First-principles data

| Compound | Space group | Theory | Remark | AgBiF$_{4}$–AgSbF$_{4}$ mixing energy (P4/mmm endmembers as reference) [meV atom⁻¹] |
|---|---|---|---|---|
| Ag2BiSbF8 | I4/mmm | PBEsol+D3(BJ) | doubtful: the cell and its end members may not have kept one structure | -0.165 |